DFT results

Zr2In3Al3 (P-4m2), neutral Al-on-In antisite (next to 4 Al, 4 In and 4 Zr), 32-atom cell; DFT (PBE); average outward breathing displacement of the defect's nearest neighbours: -0.054 Å; maximum atomic displacement in the host lattice: 0.072 Å
wurtzite ZnO (P63mc), (10-10) surface, 5.7 Å film; PBE0@PBE; calculated Eg (direct): 3.722 eV [measured: bulk ZnO (P63mc): band gap 3.4 eV (0 K)]
trigonal InAlN2 (P3m1), neutral point defect Al_{In}, 36-atom simulation cell, with respect to the elemental phases; DFT-LDA (remark: doubtful: it includes the strain energy of another functional's geometry); energy of formation: -3.23 eV
monoclinic W2Mo2S5Se3 (Cm), point defect In_{Mo} (next to 5 S and 1 Se), substituted fraction x = 1/4; DFT (PBE) (remark: doubtful: it includes the strain energy of another functional's geometry); substitution energy: 4.95 eV
HfTe2 (P-3m1), sheet, 1 layer; PBE+D3(BJ); formation energy: -0.68 eV atom⁻¹
La2YScO6 (Cm), (010) surface, 7.5 Å film; DFT-LDA; IP: 4.58 eV
zinc-blende SiGe (F-43m), (1 1 0)-oriented surface, 9.8-Å-thick slab passivated with hydrogen; WC; conduction band minimum below the vacuum level: 3.24 eV
trigonal Ge7Si5 (P3m1), neutral point defect v_{Ge} (site 4 of 7), 48-atom host supercell, Ge-rich regime; r2SCAN meta-GGA (remark: doubtful); energy of formation: 2.72 eV
Ba2ZrSnO6 (P4/mmm); DFT (PBEsol); lattice constant a: 5.857 Å; lattice parameter c: 4.172 Å; D_calc: 6.735 g/cm3; average nearest-neighbor distance: 2.242 Å; average distance between Ba and its 12 nearest neighbours: 2.936 Å
monoclinic InGaSe2 (Pm); PBE+D3(BJ); calculated band gap: 0.46 eV
CdHgZnTe3, (010) surface slab, thickness ≈ 9 Å, indexed as {100} in the underlying tetragonal cell, Se substituted for the outermost Te; DFT (PBE); IP: 5.36 eV
GaS (R3m); PET-MAD-S 1.6+D3(BJ) (machine-learned potential); formation energy: -0.85 eV atom⁻¹ [measured: GaS (P63/mmc): formation enthalpy -50 kcal/mol (298 K)]
InAl2P3 (Imm2), neutral Al-on-In antisite, 30-atom cell, from the pure elements; DFT (PBEsol); energy of formation: -0.69 eV
triclinic SnPbSi4Ge6 (P1); DFT (PBEsol); formation energy: 0.10 eV atom⁻¹
monoclinic GeBiSbTe4 (C2/m), 2D slab, layer number N = 1; HSE06 hybrid DFT; IP: 5.32 eV
InSbTe3, 2D slab; DFT (PBE); lattice constant a: 4.319 Å; length of lattice vector b: 7.389 Å; separation of the outermost nuclei along the surface normal: 7.259 Å
RbLuOS (R3m), (11-20) surface, 7.4 Å film; MACE-MPA-0 (machine-learned potential); E_surf: 0.28 J/m²
tetragonal ThTc2Si2 (I4/mmm), point defect Ga_{Si}, at a (001) biaxial strain of +1.6% (ordered structure's axes), site fraction 1/10; DFT (PBEsol); substitution energy: 1.27 eV
trigonal tellurium, (0001)-oriented surface, slab thickness = 5.9 Å; HSEsol; conduction band minimum below the vacuum level: 5.27 eV [measured: Te (P3121): electron affinity 4.44 eV (298 K)]
monoclinic SnBiSbTe4 (C2/m); rev-vdW-DF2; formation energy: -0.22 eV atom⁻¹
MgCdAsCl (P3m1); DFT (PBEsol); calculated band gap: 0.00 eV
SnGeSi4O12 (C222); DFT (PBEsol) (remark: doubtful: the cell and its end members may not have kept one structure); ΔE_mix vs. C222 GeSi2O6 and C222 SnSi2O6: 4.095 meV/atom
orthorhombic WMoSi4 (Cmmm); r2SCAN+rVV10 (remark: doubtful); electronic density of states near the Fermi level (within about 0.2 eV): 0.070 states/eV per atom
monoclinic Nb6As5P (C2), point defect S_{As} (site 1 of 3), substituted fraction x = 1/15; DFT (PBEsol); lattice constant a: 4.818 Å; length of lattice vector b: 11.57 Å; lattice parameter c: 7.612 Å; mean distance between the dopant and its 6 nearest neighbours: 2.559 Å; relative change in volume per atom: -0.612 %
orthorhombic manganese monoarsenide (Pnma), (1 0 0)-oriented surface, slab thickness = 8.1 Å; DFT (PBE) (remark: doubtful: it includes the strain energy of another functional's geometry); E_surf: 1.36 J/m²
Zn2SO (P-4m2); DFT-LDA; cell volume per atom: 14.8 Å^3/atom
rhombohedral HfGeSi4N8 (R3m); DFT (PBEsol); CBM effective mass: 0.36 m₀
trigonal InGa2AlSb4 (P3m1); PET-MAD-S 1.6+D3(BJ) (machine-learned potential); elastic stiffness constant C44: 20.88 GPa; νH: 0.275; empirical-model Hv: 3.940 GPa; aggregate compressional wave velocity VP: 3.977 km/s; shear sound speed (polycrystalline): 2.217 km/s; Debye temperature from elastic constants: 236.4 K
TiNi2Al3 (P-3m1), (10-10) surface, 9.7 Å film; MEAM (force field); E_surf: 1.25 J/m²
TlInS2-III (P63/mmc); PBE0@PBE; calculated band gap: 1.37 eV [measured: TlInS2 (C2/c): band gap 2.2 eV (indirect)]
otavite (CdCO3) (R-3c); mBJ; CBM effective mass: 0.66 m₀
Cd3Hg3Be2Zn4S12 (Cm); PET-OMat-S+D3(BJ) (machine-learned potential); cell volume per atom: 21.2 Å^3/atom